Q: What does r2SCAN give for lanthanum ruthenium germanide (La$_3$Ru$_2$Ge$_3$) (space group C2/m) (+1% biaxial strain in the (010) plane)?
A: The electronic DOS in a window of about ±0.2 eV centered on the Fermi energy is 0.457 states/eV per atom, the strain energy per atom is 1.841 meV per atom and the ⟨σ$_∥$⟩ (tension positive) is 1.227 GPa.

Q: What does HSE06 give for Ta2Nb7 (space group C2/m) (at 2 GPa)?
A: The electronic DOS in a window of about ±0.2 eV centered on the Fermi energy is 1.121 states/eV per atom.

Task: estimate the WC result for HfN (hafnium nitride) (space group P6$_3$/mmc) (remark: doubtful: the k-mesh, or the interpolation on it, may be too coarse).
Answer: electronic DOS in a window of about ±0.2 eV centered on the Fermi energy 0.258 states/eV per atom and Fermi-surface average of v$_F$ 5.389 10⁵ m/s

Q: What does PBEsol give for intermetallic AgCu$_2$Ga$_5$ (space group Cm)?
A: The electronic DOS in a window of about ±0.2 eV centered on the Fermi energy is 0.292 states/eV per atom.

Task: estimate the PBEsol result for Y$_5$P$_4$S (space group Immm).
Answer: electronic DOS in a window of about ±0.2 eV centered on the Fermi energy 0.177 states/eV per atom, Hill-averaged shear modulus G$_H$ 64.39 GPa, VRH Young's modulus 157.2 GPa, Voigt-Reuss-Hill Poisson ratio ν$_{VRH}$ 0.221, polycrystalline longitudinal sound velocity 6.255 km/s and shear sound speed (polycrystalline) 3.744 km/s

Q: What does MS2 give for bcc tin (space group Im$\bar{3}$m)?
A: The electronic DOS in a window of about ±0.2 eV centered on the Fermi energy is 0.555 states/eV per atom and the Fermi-surface average of v$_F$ is 15.50 10⁵ m/s.

Q: What does PBEsol give for Si5C2Ge3 (space group R3m) (+2.25% shear strain between [11-20] and [1-100])?
A: The electronic DOS in a window of about ±0.2 eV centered on the Fermi energy is 0.159 states/eV per atom, the strain energy per atom is 1.228 meV per atom and the tangential stress is 1.001 GPa.

Task: estimate the r2SCAN result for CuSiP$_2$ (space group I$\bar{4}$2d) (-3.6% uniaxial strain along [100]).
Answer: electronic DOS in a window of about ±0.2 eV centered on the Fermi energy 0.500 states/eV per atom, strain energy per atom 0.189 meV per atom and uniaxial stress (+ tensile, − compressive) -0.494 GPa

Task: estimate the PBEsol result for intermetallic Ta$_5$WCr$_4$ (space group P4/mmm).
Answer: electronic DOS in a window of about ±0.2 eV centered on the Fermi energy 0.969 states/eV per atom, Hill-averaged shear modulus G$_H$ 65.90 GPa, VRH Young's modulus 181.1 GPa, single-crystal elastic constant C11 382.3 GPa, single-crystal elastic constant C12 166.7 GPa and single-crystal elastic constant C13 168.8 GPa

Q: What does PBEsol give for alpha-titanium (+6.75% shear strain between [0001] and [11-20]) (remark: doubtful: the average over energy may be far from the value at the Fermi level itself, and can even change the other way)?
A: The electronic DOS in a window of about ±0.2 eV centered on the Fermi energy is 1.161 states/eV per atom.

Q: What does PBEsol give for A15 iron (space group Pm$\bar{3}$n)?
A: The electronic DOS in a window of about ±0.2 eV centered on the Fermi energy is 1.212 states/eV per atom, the DOS spin polarization near E$_F$ is 55.96 %, the Hill-averaged shear modulus G$_H$ is 93.21 GPa, the VRH Young's modulus is 246.2 GPa, the single-crystal elastic constant C11 is 454.3 GPa and the single-crystal elastic constant C12 is 116.0 GPa.
Experiment gives Fe (cubic) a shear modulus of 79.52 GPa (298 K). Experiment gives Fe (α, Im-3m) a Young's modulus of 210 GPa (293 K).

Task: estimate the r2SCAN result for intermetallic Hf$_4$TiCr (space group Amm2).
Answer: electronic DOS in a window of about ±0.2 eV centered on the Fermi energy 1.161 states/eV per atom

Q: What does r²SCAN+rVV10 give for Ge$_3$S$_2$Te$_4$ (space group P3m1) (on the lattice of Hf3S2Te4)?
A: The electronic DOS in a window of about ±0.2 eV centered on the Fermi energy is 0.539 states/eV per atom.

Task: estimate the r2SCAN result for ruthenium zirconium niobium nitride (RuZrNbN$_2$) (space group R3m) (-3% uniaxial strain along [0001], other dimensions held).
Answer: electronic DOS in a window of about ±0.2 eV centered on the Fermi energy 0.570 states/eV per atom, strain energy per atom 15.89 meV per atom and uniaxial stress (+ tensile, − compressive) -13.63 GPa

Q: What does MS1 give for intermetallic BaPdSn$_3$ (space group I4mm)?
A: The electronic DOS in a window of about ±0.2 eV centered on the Fermi energy is 0.354 states/eV per atom.

Task: estimate the PBEsol result for intermetallic Pu$_2$Rh$_2$In (space group P4/mbm) (+2.4% uniaxial strain along [100]).
Answer: electronic DOS in a window of about ±0.2 eV centered on the Fermi energy 2.722 states/eV per atom, DOS spin polarization near E$_F$ 82.52 %, maximum local spin moment 4.565 Bohr magnetons, strain energy per atom 2.471 meV per atom and uniaxial stress (+ tensile, − compressive) 1.657 GPa

Task: estimate the PBEsol result for lanthanum palladium platinum silicide (La$_2$Pd$_5$PtSi) (space group Cm).
Answer: electronic DOS in a window of about ±0.2 eV centered on the Fermi energy 0.372 states/eV per atom

Task: estimate the r2SCAN result for Y3Ni4Zn2 (space group C2/m).
Answer: electronic DOS in a window of about ±0.2 eV centered on the Fermi energy 0.561 states/eV per atom

Q: What does optB88-vdW give for intermetallic Mg$_4$ZnGa (space group P4/mmm) (+3% uniaxial strain along [100], other dimensions held)?
A: The electronic DOS in a window of about ±0.2 eV centered on the Fermi energy is 0.384 states/eV per atom.

Q: What does PBEsol give for MnFe3Al2 (space group Cmmm)?
A: The electronic DOS in a window of about ±0.2 eV centered on the Fermi energy is 1.096 states/eV per atom, the DOS spin polarization near E$_F$ is 43.32 % and the maximum local spin moment is 1.697 Bohr magnetons.

Task: estimate the r2SCAN result for intermetallic LuPd$_4$ (space group I4/m).
Answer: electronic DOS in a window of about ±0.2 eV centered on the Fermi energy 0.405 states/eV per atom, Hill-averaged shear modulus G$_H$ 46.73 GPa, VRH Young's modulus 127.0 GPa, single-crystal elastic constant C11 213.7 GPa, single-crystal elastic constant C12 112.6 GPa and single-crystal elastic constant C13 128.3 GPa

Task: estimate the N12 result for intermetallic Hf$_2$FeIr$_3$ (space group Cmmm) (-0.75% uniaxial strain along [001]).
Answer: electronic DOS in a window of about ±0.2 eV centered on the Fermi energy 0.735 states/eV per atom, DOS spin polarization near E$_F$ -35.92 %, maximum local spin moment 1.917 Bohr magnetons, strain energy per atom 0.487 meV per atom and uniaxial stress (+ tensile, − compressive) -1.302 GPa

Q: What does HSE06 give for intermetallic HfPd (space group P4/nmm) (+1.5% biaxial strain in the (110) plane)?
A: The electronic DOS in a window of about ±0.2 eV centered on the Fermi energy is 0.541 states/eV per atom, the strain energy per atom is 6.865 meV per atom and the ⟨σ$_∥$⟩ (tension positive) is 3.942 GPa.

Q: What does r2SCAN give for Rb$_2$WClI$_2$Br$_3$ (space group Fmm2)?
A: The electronic DOS in a window of about ±0.2 eV centered on the Fermi energy is 1.171 states/eV per atom.

Task: estimate the rSCAN result for intermetallic ScV$_2$ (space group P6/mmm) (+2% biaxial strain in the (0001) plane).
Answer: electronic DOS in a window of about ±0.2 eV centered on the Fermi energy 0.809 states/eV per atom, Fermi-surface average of v$_F$ 3.204 10⁵ m/s and ⟨σ$_∥$⟩ (tension positive) 5.020 GPa

Task: estimate the r2SCAN result for Ga$_4$SbBi$_3$ (space group R3m) (+1.12% shear strain between [1-100] and [0001]).
Answer: electronic DOS in a window of about ±0.2 eV centered on the Fermi energy 0.048 states/eV per atom, strain energy per atom 0.279 meV per atom and tangential stress 0.260 GPa

Q: What does r2SCAN give for CdTiPt6 (space group P4/mmm)?
A: The electronic DOS in a window of about ±0.2 eV centered on the Fermi energy is 0.680 states/eV per atom.

Q: What does r2SCAN give for TiMo$_2$Si$_3$Ge$_3$ (space group C2)?
A: The electronic DOS in a window of about ±0.2 eV centered on the Fermi energy is 0.346 states/eV per atom.

Q: What does HSE06 give for intermetallic UCo$_4$Sn (space group F$\bar{4}$3m)?
A: The electronic DOS in a window of about ±0.2 eV centered on the Fermi energy is 0.533 states/eV per atom.

Q: What does rev-vdW-DF2 give for hafnium vanadium telluride (Hf$_2$VTe$_6$) (space group C2/m)?
A: The electronic DOS in a window of about ±0.2 eV centered on the Fermi energy is 0.579 states/eV per atom, the DOS spin polarization near E$_F$ is 60.47 % and the maximum local spin moment is 1.491 Bohr magnetons.

Q: What does HSE06 give for Nb7Sn (space group I4/mmm) (+2.4% biaxial strain in the (110) plane, other dimensions held)?
A: The electronic DOS in a window of about ±0.2 eV centered on the Fermi energy is 0.999 states/eV per atom.

Task: estimate the WC result for titanium zirconium ruthenium nitride (Ti$_2$ZrRuN$_4$) (space group P$\bar{6}$m2).
Answer: electronic DOS in a window of about ±0.2 eV centered on the Fermi energy 0.690 states/eV per atom